{"compound": "aqueous Si-O scission with H3PO4 as the etching species (Si(OH)2F-OSiH3 cluster for SiO2)", "system": "with 3 extra explicit water molecules and 1 M etchant, via an associative route", "method": "PBE0-D3(BJ)/SMD//B3LYP-D4", "remark": "this method missed its lab check", "Gibbs energy of the addition intermediate at 25 °C measured from the isolated reactants [kJ/mol]": 24.3}
{"compound": "Si-C bond breaking by H3PO4 in the water-solvated SiF3-CH3 cluster model of a low-permittivity organosilicate", "system": "with 3 extra explicit water molecules and 1 M etchant, via an associative route", "method": "ωB97M-V/C-PCM//B3LYP-D4", "remark": "this method missed its lab check", "Gibbs energy of the addition intermediate at 25 °C measured from the isolated reactants [kJ/mol]": 32.1}
{"compound": "Si-O bond breaking by H3PO4 in the water-solvated Si(OSiH3)2(CH3)-OSiH3 cluster model of a low-permittivity organosilicate", "system": "with 3 extra explicit water molecules and 1 M etchant, via an associative route", "method": "r2SCAN-D4/SMD//B3LYP-D4", "remark": "this method missed its lab check", "Gibbs energy of the addition intermediate at 25 °C measured from the isolated reactants [kJ/mol]": 75.1}
{"compound": "the aqueous cleavage of the In-O bond of In(OH)2(H2O)-OIn(OH)2(H2O) (a cluster model of In2O3) by H2SO4", "system": "3 further explicit waters, etchant at 1 mol/L, its parts already together, a path on which the metal first binds the new group", "method": "PBE0-D3(BJ)/SMD//B3LYP-D4", "remark": "this method missed its lab check; includes the metal's uptake of water; the metal may hold too few waters; forms with a further bridge, which can be much lower, were left out", "Gibbs energy with respect to the infinitely separated reactants of the intermediate with the bond intact and a new group other than water coordinated to the metal at 25 °C [kJ/mol]": -140.6, "ΔG of TS2 vs. separated reactants (In–O cleavage, 25 °C) [kJ/mol]": -83.1}
{"compound": "splitting of the silicon–hydrogen bond of SiH(SiH3)2–H (a cluster mimicking silicon) by the F⁻ anion in water", "system": "no further explicit waters, etchant at 1 mol/L, associative path", "method": "LC-ωPBE-D3(BJ)/SMD//B3LYP-D4", "remark": "this method missed its lab check; with so few waters the separated reactants lie too high, so the etchant seems too reactive", "Gibbs energy of the addition intermediate at 25 °C measured from the isolated reactants [kJ/mol]": -11.9, "ΔG of the product complex vs. separated reactants (25 °C) [kJ/mol]": 75.8}
{"compound": "aqueous Al-N scission with NH3 as the etching species (Al(OH)2(H2O)-NHAl(OH)2(H2O) cluster for AlN)", "system": "extra explicit waters: 3, etchant: 1 M, path: new group binds to the metal first", "method": "LC-ωPBE-D3(BJ)/SMD//B3LYP-D4", "remark": "this method missed its lab check; includes the metal's uptake of water; the metal may hold too few waters; forms with a further bridge, which can be much lower, were left out", "Gibbs energy with respect to the infinitely separated reactants of the intermediate with the bond intact and a new group other than water coordinated to the metal at 25 °C [kJ/mol]": -14.9, "ΔG of TS2 vs. separated reactants (Al–N cleavage, 25 °C) [kJ/mol]": 44.5, "ΔG of the product complex vs. separated reactants (25 °C) [kJ/mol]": -49.8}
{"compound": "the aqueous cleavage of the Ga-As bond of Ga(OH)2(H2O)-AsH2 (a cluster model of GaAs) by water", "system": "4 further explicit waters, in pure water, hydrolysis", "method": "LC-ωPBE-D3(BJ)/SMD//B3LYP-D4", "remark": "this method missed its lab check; includes the metal's uptake of water; the metal may hold too few waters", "free energy ΔG of the uncleaved intermediate (no group other than water added to the metal) measured from the separate reactants at 25 °C [kJ/mol]": 14.3}
{"compound": "aqueous-phase ring-opening Si–O cleavage by H3PO4 at the Si(OH)2-O linkage of Si(OH)2O(SiH2O) (a cluster model of strained SiO2)", "system": "with 3 extra explicit water molecules and 1 M etchant, via an associative route", "method": "LC-ωPBE-D3(BJ)/SMD//B3LYP-D4", "remark": "this method missed its lab check", "Gibbs energy of the addition intermediate at 25 °C measured from the isolated reactants [kJ/mol]": -6.6}